Simulation summary

formula & symmetry & method & result \\
\hline
tantalum gallium silicide Ta$_{6}$GaSi & Pm$\bar{3}$ & DFT-PBEsol & electronic DOS in a window of about ±0.2 eV centered on the Fermi energy 1.218 states/eV per atom \\
Ag3NbSe4 & P-43m & DFT-r2SCAN & calculated density 5.094 g/cm3; mean nearest-neighbour (NN) spacing 2.533 angstrom; length of lattice vector a 6.203 angstrom; ⟨d⟩ from the Nb site to its 4 NNs 2.478 angstrom \\